Cu2Al3 [P-3m1], aluminum-on-copper antisite defect / r²SCAN / ΔV_rel, 180-site supercell 9.6 Å³ / d_min(defect–Al) 2.53 angstrom
MgO [Fm-3m], Pd on Mg's site, in its lowest form at each charge / HSE06 (remark: not checked against measurements) / relaxation volume ΔV_rel of the +1 charge state, Fermi energy at the valence band edge 3.4 Å³ / relaxation volume for q = +1, EF at the CBM 13.7 Å³
AlAs (aluminum arsenide), nitrogen at an interstitial site, most stable configuration on the diffusion path / r²SCAN (remark: not checked against measurements) / relaxation volume ΔV_rel of the -1 charge state, Fermi energy at the valence band edge 9.4 Å³ / relaxation volume for q = -1, EF at the CBM 12.6 Å³
AlN (aluminum nitride), substitutional carbon on the aluminum site, energetically preferred configuration in each charge state / HSE06 (remark: not checked against measurements) / relaxation volume ΔV_rel of the 0 charge state -6.4 Å³ / slope of the defect formation energy versus biaxial strain in the (001) plane (tensile positive) for charge state 0 63 meV/% / strain derivative of the defect formation energy for uniaxial stress along [100] (tensile strain positive), charge state 0, minimum over defect orientations -22 meV/% / dE_f/dε for uniaxial stress ∥ [100] (ε > 0 in tension, q = 0, max. over orientations) 111 meV/%